Calculated properties

According to r2SCAN, HfPd [Cmcm] has an average Bader volume of Hf of 14.3 Å³ and an average Bader volume of Pd of 22.6 Å³.
At the r²SCAN+rVV10 level, RbNaZnBr4 [P21/m] shows an average Bader volume of Rb of 28.9 Å³, an average Bader volume of Na of 10.4 Å³, an average Bader volume of Zn of 13.2 Å³ and an average Bader volume of Br of 40.8 Å³.
According to r²SCAN+rVV10, CrPo2 [Pnnm, orthorhombic] has an average Bader volume of Cr of 14.1 Å³ and an average Bader volume of Po of 36.3 Å³.
According to r2SCAN, LaRhAl5 [P4/mmm] has an average Bader volume of La of 21.6 Å³, an average Bader volume of Rh of 37.0 Å³ and an average Bader volume of Al of 15.3 Å³.
According to r2SCAN, LaMn2Rh3 [P6/mmm, hexagonal] has an average Bader volume of La of 21.2 Å³, an average Bader volume of Mn of 12.1 Å³ and an average Bader volume of Rh of 20.0 Å³.
According to r2SCAN, La3Mn2N6 [I4/mmm, tetragonal] has an average Bader volume of La of 18.2 Å³, an average Bader volume of Mn of 8.4 Å³ and an average Bader volume of N of 13.1 Å³.
According to r2SCAN, Pd5ZnS [P4/mmm, tetragonal] has an average Bader volume of Pd of 15.9 Å³, an average Bader volume of Zn of 11.3 Å³ and an average Bader volume of S of 13.7 Å³.
According to r2SCAN, RhPd2Sn4 [R-3m, rhombohedral] has an average Bader volume of Rh of 19.9 Å³, an average Bader volume of Pd of 20.3 Å³ and an average Bader volume of Sn of 21.4 Å³.
According to r²SCAN+rVV10, C8H6ClF3N2O4 [P-1, triclinic] has an average Bader volume of C of 9.1 Å³, an average Bader volume of H of 4.9 Å³, an average Bader volume of O of 16.4 Å³, an average Bader volume of N of 13.5 Å³, an average Bader volume of Cl of 5.4 Å³ and an average Bader volume of F of 15.1 Å³.
According to r2SCAN, KTlGeO4 [P21/m, monoclinic] has an average Bader volume of K of 21.0 Å³, an average Bader volume of Tl of 16.4 Å³, an average Bader volume of Ge of 8.1 Å³ and an average Bader volume of O of 16.8 Å³.
According to r2SCAN, CuNiFe2Cr8S16 [R3m, rhombohedral] has an average Bader volume of Cu of 13.8 Å³, an average Bader volume of Ni of 13.4 Å³, an average Bader volume of Fe of 12.4 Å³, an average Bader volume of Cr of 9.5 Å³ and an average Bader volume of S of 22.3 Å³.
At the r2SCAN level, InTa3O9 [Pnma, orthorhombic] shows an average Bader volume of In of 11.7 Å³, an average Bader volume of Ta of 8.9 Å³ and an average Bader volume of O of 12.1 Å³.
According to r2SCAN, YbMgAu [Pnma, orthorhombic] has an average Bader volume of Yb of 18.3 Å³, an average Bader volume of Mg of 8.0 Å³ and an average Bader volume of Au of 41.9 Å³.
According to r²SCAN+rVV10, Tl2SrBr4 [C2/m, monoclinic] has an average Bader volume of Tl of 31.2 Å³, an average Bader volume of Sr of 19.2 Å³ and an average Bader volume of Br of 38.7 Å³.
At the r2SCAN level, Ru2Rh9Pt [P4/mmm, tetragonal] shows an average Bader volume of Ru of 13.4 Å³, an average Bader volume of Rh of 13.7 Å³ and an average Bader volume of Pt of 15.9 Å³.
According to r2SCAN, Sc8C3OSe3 [R-3m, rhombohedral] has an average Bader volume of Sc of 11.5 Å³, an average Bader volume of C of 19.9 Å³, an average Bader volume of O of 14.7 Å³ and an average Bader volume of Se of 27.3 Å³.
According to r2SCAN, La2Ir3AuSi4 [P-4m2, tetragonal] has an average Bader volume of La of 19.7 Å³, an average Bader volume of Ir of 23.5 Å³, an average Bader volume of Au of 21.2 Å³ and an average Bader volume of Si of 12.6 Å³.
According to r2SCAN, Y4Pd2Cu [R-3m, rhombohedral] has an average Bader volume of Y of 18.0 Å³, an average Bader volume of Pd of 35.8 Å³ and an average Bader volume of Cu of 23.4 Å³.
According to r²SCAN+rVV10, SrSbSe2F [P4/nmm, tetragonal] has an average Bader volume of Sr of 17.1 Å³, an average Bader volume of Sb of 23.6 Å³, an average Bader volume of Se of 32.5 Å³ and an average Bader volume of F of 13.6 Å³.
At the r²SCAN+rVV10 level, bismuthyl nitrate (BiO(NO3)) [Aem2, orthorhombic] shows an average Bader volume of Bi of 18.2 Å³, an average Bader volume of N of 5.5 Å³ and an average Bader volume of O of 13.7 Å³.
At the r²SCAN+rVV10 level, La3RuBi [P63/mmc, hexagonal] shows an average Bader volume of La of 26.0 Å³, an average Bader volume of Ru of 24.1 Å³ and an average Bader volume of Bi of 47.1 Å³.
At the r²SCAN+rVV10 level, AgAuH2F8 [C2/m, monoclinic] shows an average Bader volume of Ag of 19.1 Å³, an average Bader volume of Au of 11.6 Å³, an average Bader volume of H of 1.1 Å³ and an average Bader volume of F of 14.1 Å³.
According to r2SCAN, In5Sb [Cmmm, orthorhombic] has an average Bader volume of In of 26.6 Å³ and an average Bader volume of Sb of 30.9 Å³.
At the r²SCAN+U level, SrTiVO5 [C2/c, monoclinic] shows an average Bader volume of Sr of 16.4 Å³, an average Bader volume of Ti of 6.9 Å³, an average Bader volume of V of 8.4 Å³ and an average Bader volume of O of 14.4 Å³.